formula  space group  system  theory  theoretical smallest direct gap [eV]
Li₂Tl₂STe₃  C2  (001) biaxial strain, ε∥ = +1%, ε⊥ = 0  GW (G0W0@r2SCAN)  1.513
KNa₄I₅  R3̄m  -  rMS-RPBEl  4.349
rock-salt CsF  Fm-3m  +2.25% biaxial strain in the (001) plane  r2SCAN+SOC  6.077
Ca₆S₅Se  C2/m  [100] axis strained uniaxially by -1%  LAK  3.569